Calculated properties

Task: estimate the rev-vdW-DF2 result for Co(tmeda)Cl2 adsorbed on Co/Si-terminated CoSi(100) precovered with 6.4 Cl per nm² (1.56 nm² cell, tmeda: tetramethylethylenediamine) (remark: this method missed its lab check on clean surfaces).
Answer: adsorption energy (negative if bound) -1.25 eV